ScAgO2 (#194), neutral vacant scandium site, 32-atom cell, from the pure elements by MACE-MPA-0 (machine-learned potential) -> energy of formation 11.97 eV
ordered PtGe0.25Si0.75 (#26), neutral vacant silicon site (site 2 of 3), 32-atom cell, from the pure elements by DFT (PBEsol) -> energy of formation 1.35 eV
Na3VO4 (I-42m), neutral V-on-Na antisite (site 1 of 2), under +2.4% of biaxial strain in the (001) plane, 32-atom cell, from the pure elements by DFT (PBEsol) -> energy of formation 2.45 eV
cubic barium zirconium oxide (#221), neutral vacant oxygen site, 40-atom cell, from the pure elements by MACE-MPA-0 (machine-learned potential) -> energy of formation 5.83 eV
Hf4Zr4C3N5 (#1), neutral vacant carbon site (next to 3 Hf and 3 Zr), 32-atom cell, from the pure elements by DFT (PBE) (remark: doubtful: it includes the strain energy of another functional's geometry) -> energy of formation 1.64 eV
ZrSnSe4 (#164), neutral vacant selenium site (site 1 of 4), 36-atom cell, from the pure elements by PBE+D3(BJ) -> energy of formation 1.29 eV
boron monoarsenide, neutral vacant arsenic site in a sheet, 32-atom cell, B-rich by PBEsol+D3(BJ) (remark: doubtful: it includes the strain energy of another functional's geometry) -> energy of formation 6.87 eV
LaB6 (Pm-3m), neutral La vacancy, 28-atom cell, B-rich by DFT (PBEsol) -> energy of formation 0.76 eV
Ti2SiGe (Pmmm), neutral Ti vacancy (site 2 of 2), under -1.2% of biaxial strain in the (100) plane (on the ordered crystal's own axes), 32-atom cell, from the pure elements by DFT (PBE) -> energy of formation 1.74 eV
ordered HfGe0.5Si0.5O4 (#82), neutral vacant oxygen site (next to 1 Si), 24-atom cell, from the pure elements by DFT (PBEsol) (remark: doubtful) -> energy of formation 5.96 eV
ordered W0.8Mo0.2N (#187), neutral vacant molybdenum site, 40-atom cell, from the pure elements by DFT (PBE) -> energy of formation -1.43 eV
ordered AgCl0.5Br0.5 (#166), neutral vacant chlorine site, under -1.5% of biaxial strain in the (0001) plane ({111} on the underlying cubic axes), 28-atom cell, from the pure elements by DFT (PBE) -> energy of formation 2.68 eV